Crystal & Symmetry & Case & Functional & Unit-cell parameter a [Å] & Cell parameter along the c axis [Å] & Mean dopant–nearest-neighbour distance [Å] & Atomic volume change ΔΩ/Ω0 [%] \\
\hline
Y3CuSiS7 & P63 & Br substituting for S (site 2 of 3), 1 in 14 & r²SCAN & 9.993 & 5.670 & 2.441 & 1.381 \\